The complex formed by fluorine replacing oxygen and a vacancy on the oxygen sublattice in α-quartz SiO₂ (net spin 1 μB at charge 0 and 0 μB at charge -1, in a metastable form at charge -1) was studied in DD-r²SCAN (remark: such values missed their lab check), where its vertical optical emission energy, conduction band to defect, charge 0 before capture equals 0.95 eV, its optical ionization energy (vertical) for electron detrapping from charge -1 equals 3.88 eV, its vertical luminescence energy for valence-band hole capture, initial defect charge -1 equals 6.70 eV and its vertical excitation energy from the VBM to the defect level, initial charge state 0 equals 9.63 eV. Within HSE, silver at an interstitial site in alpha-Al₂O₃ (net spin 1 μB at charge 0 and 0 μB at charge -1, in a metastable form at charge 0) (remark: one charge is never the lowest (negative U); such energies were too low in their lab check) is found to have a vertical optical emission energy, conduction band to defect, charge 0 before capture of 0.15 eV, an optical ionization energy (vertical) for electron detrapping from charge -1 of 3.74 eV, a vertical luminescence energy for valence-band hole capture, initial defect charge -1 of 4.37 eV and a vertical excitation energy from the VBM to the defect level, initial charge state 0 of 7.96 eV. Within HSE, the complex formed by aluminum replacing gallium and a vacancy on the oxygen sublattice in monoclinic Ga₂O₃ (on the Ga site with 6 O neighbours at a mean 2.00 Å and the O site with 3 Ga neighbours at a mean 1.87 Å, net spin 1 μB at charge +1 and 0 μB at charge 0, in a metastable form at charge +1) (remark: one charge is never the lowest (negative U); the pair isn't bound at some charges; such energies were too low in their lab check) is found to have a vertical optical emission energy, conduction band to defect, charge +1 before capture of 0.78 eV and an optical ionization energy (vertical) for electron detrapping from charge 0 of 3.45 eV. Within r²SCAN, the complex formed by carbon on the silicon site and fluorine at an interstitial site in 4H-SiC in P6₃mc (on the hexagonal site of Si, net spin 0 μB at charge +1 and 1 μB at charge 0) (remark: one charge is never the lowest (negative U); such energies were too low in their lab check) is found to have a vertical optical emission energy, conduction band to defect, charge +1 before capture of 0.59 eV, an optical ionization energy (vertical) for electron detrapping from charge 0 of 1.70 eV, a vertical luminescence energy for valence-band hole capture, initial defect charge 0 of 0.90 eV and a vertical excitation energy from the VBM to the defect level, initial charge state +1 of 2.01 eV. Within DD-r²SCAN, an oxygen self-interstitial in ordered Hf₀.₅Zr₀.₅O₂ in Pc (net spin 1 μB at charge -1 and 0 μB at charge -2) (remark: one charge is never the lowest (negative U); such values missed their lab check) is found to have a vertical optical emission energy, conduction band to defect, charge -1 before capture of 2.32 eV and an optical ionization energy (vertical) for electron detrapping from charge -2 of 5.73 eV. Within DD-r²SCAN, the complex formed by nitrogen replacing oxygen and tantalum replacing hafnium in monoclinic HfO₂ in P2₁/c (on the O site with 4 Hf neighbours at a mean 2.20 Å, net spin 1 μB at charge -1 and 2 μB at charge -2) (remark: the pair isn't bound at some charges; the host also self-traps holes; such values missed their lab check) is found to have a vertical luminescence energy for valence-band hole capture, initial defect charge -2 of 5.13 eV. The complex formed by calcium replacing aluminum and a vacancy on the aluminum sublattice in wurtzite AlN in P6₃mc (net spin 2 μB at charge -2 and 1 μB at charge -3, in a metastable form at charge -2) was studied in r²SCAN (remark: the pair isn't bound at some charges; such energies were too low in their lab check), where its vertical optical emission energy, conduction band to defect, charge -2 before capture equals 2.16 eV, its optical ionization energy (vertical) for electron detrapping from charge -3 equals 3.23 eV, its vertical luminescence energy for valence-band hole capture, initial defect charge -3 equals 1.67 eV and its vertical excitation energy from the VBM to the defect level, initial charge state -2 equals 2.75 eV. Within r²SCAN, As on C's site next to interstitial H in C in Fd-3m (net spin 1 μB at charge +1 and 0 μB at charge 0, in a metastable form at charge 0) (remark: the pair isn't bound at some charges; such energies were too low in their lab check) is found to have a vertical optical emission energy, conduction band to defect, charge +1 before capture of 1.89 eV, an optical ionization energy (vertical) for electron detrapping from charge 0 of 2.31 eV, a vertical luminescence energy for valence-band hole capture, initial defect charge 0 of 2.05 eV and a vertical excitation energy from the VBM to the defect level, initial charge state +1 of 2.47 eV.